Computed values

Compound  System  Theory  Remark  Result
substitutional B on the Ti site in amorphous TiN  mean across local environments, one per site  r2SCAN meta-GGA  not checked against measurements; a learned potential made the glass; some hops differ from the host atom's; only 2 sites gave a value; sites were chosen for an easy hop of the host's atom  impurity–vacancy binding energy with a neighboring V_Ti (positive values mean attraction) 0.44 eV; vacancy-hop activation energy relative to Ti self-diffusion (migration barrier difference minus binding energy) -0.25 eV
substitutional Ga on the Ti site in amorphous TiN  mean across local environments, one per site  PBEsol on r2SCAN geometries  not checked against measurements; a learned potential made the glass; sites were chosen for an easy hop of the host's atom  impurity–vacancy binding energy with a neighboring V_Ti (positive values mean attraction) 0.19 eV; jump barrier into an adjacent titanium vacancy 0.34 eV; vacancy-hop activation energy relative to Ti self-diffusion (migration barrier difference minus binding energy) -1.24 eV